{"formula": "zinc-blende cadmium telluride", "case": "Pb on the Cd site (Pb_Cd), charge 0, atom: Te with 3 Cd at 2.83 Å and 1 Pb at 3.10 Å, 3.1 Å from the defect", "xc": "PBEsol ΔSCF on r2SCAN geometries", "remark": "such values missed their lab check, which had only other elements", "Te 3d core-level shift (CLS) referenced to the ideal bulk crystal [eV]": -0.22}